DFT results

monoclinic TaV$_2$Rh$_3$Ni$_6$ (C2/m, no. 12) / HLE17 / N(E) within ~0.4 eV of E$_F$: 0.927 states/eV per atom
Ga7As6Sb (R3m), +2% biaxial strain in the (0001) plane / PBEsol / atomic volume: 24.2 Å³ per atom
MgCdS2 (P3m1), +1% biaxial strain in the (10-10) plane / r²SCAN / orientationally averaged effective hole mass (harmonic average): 0.596 mₑ / elastic strain energy: 1.245 meV per atom / mean in-plane stress σ$_∥$ (positive = tensile): 0.830 GPa
orthorhombic SiO$_2$ (silicon dioxide) (Pnma, no. 62) / revTPSS / electron effective mass: 0.47 mₑ [measured: SiO2 (amorphous): electron mass 0.5 m_e (film, tunnelling effective mass, thermally grown thin oxide, Fowler-Nordheim tunnelling)]
tetragonal ordered Cd$_{0.25}$Zn$_{0.75}$O (P$\bar{4}$m2, no. 115), under biaxial strain of -1.5% in the (001) plane / HSE06 / strain component in the direction normal to (001): 2.213 %
hexagonal Sr$_3$Ca$_3$As$_4$Sb$_2$ (P$\bar{6}$2m, no. 189) / PBEsol / formation energy per atom: -1.02 eV atom⁻¹
Sr2AlNbO6 (Fm-3m), +1.5% biaxial strain in the (001) plane / r²SCAN / elastic strain energy: 5.508 meV per atom / mean in-plane stress σ$_∥$ (positive = tensile): 4.846 GPa
monoclinic BaTa$_2$O$_6$ (barium metatantalate) (C2/m, no. 12) / vdW-DF-C09 / formation energy per atom: -3.23 eV atom⁻¹